Simulation summary

r2SCAN+rVV10 run on hydroxylated wurtzite ZnO(0001) (5.6 bridging OH/nm²), In atom (in C5H13InNO; bonded to C and O, and to 2 O of the surface) of the adsorbed product of the step O-InMe(dmp)* + H2O → O-In(OH)(dmp)* + CH4 (earlier: InMe2(dmp) binds at O-H and loses Me as CH4; dmp = 3-dimethylaminopropyl), coverage 0.92 per nm² (remark: the slab has an unscreened polarization field; the product may have lower forms) finished: r(In-C) = 2.17 Å, r(In-O) = 2.29 Å, shortest In–O bond length to the surface = 2.05 Å, length of the longest bond from indium to surface oxygen = 2.11 Å, height relative to the topmost heavy atom of the surface before adsorption = 1.5 Å